Simulation summary

harmonic transition-state theory on optB88-vdW//rev-vdW-DF2 predicts that the reaction ScCp2Cl* + H* → ScCpCl* + CpH* on Sc/Si-terminated ScSi(010) (axes c < a < b) (remark: the same calculation in rev-vdW-DF2 missed its lab check on barriers; the program warned about an electronic state; the saddle is only one stage's, and another may be higher; DFT didn't follow the whole path) has a 300 °C reverse rate constant per site at unit coverages, log10(k/s⁻¹) of 9.7. detailed balance with unit sticking on r2SCAN+rVV10//rev-vdW-DF2 predicts that the Al(acac)(CH3)2/Ru(0001) adsorption complex (acac: acetylacetonate) (remark: the same calculation in rev-vdW-DF2 missed its lab check on binding energies; a pose with a barely broken bond is lower; some starts fell apart, so it may be short-lived) has a log10(kd/s⁻¹) for desorption at 200 °C of -8.8, a log10(kd/s⁻¹) for desorption at 300 °C of -3.6 and a log10(kd/s⁻¹) for desorption at 400 °C of 0.0.